First-principles data

Formula & Space group & Method & Result \\
\hline
SnTeO4 & P21 & r2SCAN+rVV10 & theoretical density 6.45 g/cm³; energy relative to competing phases 35 meV atom⁻¹; E_coh per atom 4.40 eV per atom \\
lithium cobalt silicide (LiCo2Si) & Fm-3m & r2SCAN meta-GGA & cell volume per atom 9.9 Å3/atom \\
Nb2Fe2Lu2Sr3As2N6S & Immm & r2SCAN+DMFT at 600 K with a fixed double counting, paramagnetic & PM-state E_gap (DMFT) 0.0 eV; largest equal-time local moment along one axis in DMFT 2.33 μB; largest persistent on-site moment along one axis in the paramagnetic DMFT solution 1.51 μB \\
TaCrC & P4/nmm & r2SCAN meta-GGA & cell volume per atom 12.0 Å3/atom \\